The band of the Al-O stretch of OH bonded to two Al (mixed with the Al-O stretch of OH bonded to two Al and Ti; the lower in wavenumber of 2 such; one mode per cell) at the reacting site after the step O-SiMe3* + TiCl4 → O-TiCl3* + SiMe3Cl (earlier: SiMe3(NMe2) binds at O-H and loses NMe2 as HNMe2) on hydroxylated α-Al2O3(0001), with 15.3 bridging OH per nm² (1.4 nm² cell) was studied in r²SCAN+rVV10 (remark: the product may have lower forms; less sure, as it couples to atoms that were held), where its assigned motion's contribution to the vibrational band equals 41 %. Within RPBE, a single Mg atom adsorbed on the bare (001) surface of W$_{2}$N in the tetragonal β-Mo$_{2}$N structure (without surface reaction) (remark: the same calculation in r2SCAN+rVV10 missed its lab check; the surface is metastable, as it has a lower form) is found to have a binding energy relative to the free atom (positive = bound) of 1.43 eV.